* bixbyite In2O3, point defect As_O, net spin 0 μB at charge +5 and 1 μB at charge +4, in a metastable form at charge +5: DD-r2SCAN (remark: it has rearranged away from the named sites; one charge is never the lowest (negative U); an unsure charge correction; one vibration describes it poorly; the host also self-traps holes; such barriers missed their lab check, and real ones can be far lower) classical thermal barrier for hole capture from the 1D configuration-coordinate model, starting charge state +4 0.07 eV
* cubic Sc2O3, (Zr_Sc–F_O) defect complex, charge -2, on the Sc site with 6 O at 2.08 to 2.16 Å: r2SCAN meta-GGA (remark: such values missed their lab check) O 1s E_B(defective) − E_B(pristine) in the initial-state picture for an atom 2.1 Å from the defect centre -0.06 eV, O 1s E_B(defective) − E_B(pristine) in the initial-state picture for an atom 2.2 Å from the defect centre -0.12 eV, O 1s E_B(defective) − E_B(pristine) in the initial-state picture for an atom 2.3 Å from the defect centre -0.14 eV, O 1s E_B(defective) − E_B(pristine) in the initial-state picture for an atom 2.6 Å from the defect centre -0.03 eV, O 1s binding energy shift from the defect-free crystal in the initial-state approximation, for one atom 3.1 Å from the defect centre (lower value of 2 site types at this distance) -0.31 eV, initial-state O 1s core-level shift (CLS, binding-energy scale) from pristine bulk for one atom in the shell 3.1 Å from the defect center, higher in value of the shell's 2 site classes -0.22 eV
* SnO2 (P42/mnm) with As on 2.08% of the Sn sites (5.7×10²⁰ cm⁻³), periodic array of neutral dopants, at the undoped r2SCAN lattice, no spin-orbit coupling: r2SCAN meta-GGA (remark: the same calculation in HSE06 missed its lab check) Fermi energy referenced to the VBM 2.466 eV, upward shift of the absorption onset energy 0.808 eV, optical m* for n-type carriers 0.360 m0, ω_p (unscreened) 1.48 eV
* a-InGaZnO4, O atom (bonded to 4 Zn; 3.19 Å from the defect) at an O vacancy with one H 3.5 Å away (charge -1; as H on metal; the missing O was bonded to 3 In and 1 Zn; the metals nearest to the vacant site are Zn at 1.5 Å, Zn at 1.7 Å, Zn at 1.8 Å, Zn at 2.4 Å and Zn at 3.2 Å): HSE06 on r2SCAN geometries (remark: such values missed their lab check; a learned potential made the glass; metals trap two of the electrons, and in HSE06 such forms are almost never as stable as charge +1; includes a lasting rearrangement of the glass) ¹⁷O quadrupole coupling constant (C_Q) 0.95 MHz